Calculated properties

MnFeSe2F2 (Pm) / LDA / density of states within about 0.4 eV of the Fermi level: 0.880 states/eV per atom / spin polarisation near the Fermi level: -24.08 % / largest spin moment on one atom: 3.728 μB